First-principles data

We ran MACE-MPA-0 (machine-learned potential) on tetragonal Mn2FeNi (space group P4/mmm, tetragonal) and found that its bulk modulus is 137 GPa.
When rhombohedral ordered Sn0.25Ge0.75I2 (space group R-3m, rhombohedral) is calculated with r2SCAN+rVV10, the computed smallest direct gap is 1.988 eV.